DFT results

Crystal, Space group, System, Functional, Surface energy σ [J/m2]
orthorhombic La2Os (1 1 0) surface, "Pnnm, no. 58", -, DFT-PBE, 0.67
hexagonal LaTh2 (0001) surface, "P6/mmm, no. 191", -, DFT-PBE, 0.98
tetragonal Ti2Rh (1 1 0) surface, "I4/mmm, no. 139", -, r2SCAN+rVV10, 2.56
ThP2, Pnma, (210) surface, r2SCAN+rVV10, 1.19
cubic LiPtInPb (1 1 0) surface, "F-43m, no. 216", -, r2SCAN+rVV10, 0.55
orthorhombic Ti2Nb2CuZn (0 0 1) surface, "Pmma, no. 51", -, DFT-r2SCAN, 1.82
IrPtSi, Pnma, (010) surface, DFT-r2SCAN, 2.20
hexagonal Pt3GaTe2 (0001) surface, "P63/mmc, no. 194", -, DFT-r2SCAN, 0.10
Hf4CS, R3m, (01-15) surface, DFT-r2SCAN, 2.06
CuAl7As8, F-43m, (311) surface, DFT-r2SCAN, 0.94
hexagonal LaTa3B2 (21-30) surface, "P6/mmm, no. 191", -, r2SCAN+rVV10, 2.40
tetragonal CaZrTe (0 0 1) surface, "I4/mmm, no. 139", -, r2SCAN+rVV10, 0.57